Calculated properties

Q: What does DD-PBE0 on HSE06 geometries give for Ga on the Al site (Ga_Al) in alpha-Al₂O₃ (charge +1, spin 1/2, about C1 symmetry, nucleus: Al with 6 O at 1.85 to 1.97 Å, 3.33 Å from the atom with the most spin) (remark: the sign means little, as η is near 1)?
A: The e²qQ/h of ²⁷Al is 2.12 MHz.

Q: What does HSE06 give for a N self-interstitial (Nᵢ) in aluminum nitride (AlN) (charge -2, spin 1/2, about Cs symmetry, nucleus: Al with 5 N at 1.90 to 1.99 Å, 1.9 Å from the atom with the most spin, mean of 2 alike) (remark: this charge is never the stable one)?
A: The e²qQ/h of ²⁷Al is 7.17 MHz, the EFG asymmetry parameter η is 0.27, the net spin within the atom's Voronoi cell is -0.002 electrons, the spin-up minus spin-down s occupation in the atom's PAW sphere is -0.004 electrons and the Nd↑ − Nd↓ in the atom's PAW sphere is 0.004 electrons.